First-principles data

* a shorted capacitor of polar (Pca21) Hf0.5Zr0.5O2 (001) between Si-ended CoSi2(001) electrodes, 8 cation planes thick, ordered alloy, fluorite-type CoSi2 strained to fit the film, abrupt single-domain model, polarization counted from cubic fluorite, with 1/2 O added and 1/2 H added for each outermost cation at its top interface, at the top electrode: r²SCAN+rVV10 (remark: this method missed its lab check; the electrode is strained by up to 5.1%; an electrode reconstructed; includes any change in the interface's bonding) effective screening length of the metal–ferroelectric interface 0.210 angstrom